Calculated properties

rhombohedral YScO2 in R-3m, neutral O self-interstitial, 28-site supercell / LDA / total spin moment ms of the cell: 0.004 μ_B / highest spin magnetic moment among all atomic sites: 0.000 μ_B
Ru2B3 in P63/mmc, Br substituting for B (6-fold site), 1 in 24 / r2SCAN / substitution energy: 7.33 eV
rhombohedral La4AuAg2Ga (10-10) in R-3m, 4.6 Å thick film / r2SCAN / surface formation energy: 0.91 J m-2
hexagonal Ti6PtTe2 in P-62m, neutral Pt on the Te site, 27-site supercell / r2SCAN+SOC / mean density of states in a window of roughly ±0.4 eV centred on EF: 0.878 states/eV per atom
tetragonal SrPtAl2Si in I4mm, neutral Pt on the Al site, 25-site supercell / vdW-DF / mean density of states in a window of roughly ±0.4 eV centred on EF: 0.346 states/eV per atom
tetragonal Ca2Ir2GaSi in P4mm, neutral H interstitial defect, 24-site supercell / r2SCAN / mean density of states in a window of roughly ±0.4 eV centred on EF: 0.326 states/eV per atom
tetragonal LaPd9In2 in P4/mmm, Mg-on-In substitution, 1/4 substitution / r2SCAN / substitution energy: 0.11 eV
hexagonal Mg3Y3IrPt2 (10-10) in P-62m, 18.9 Å thick film / HISS (remark: doubtful: it includes the strain energy of another functional's geometry) / surface formation energy: 1.22 J m-2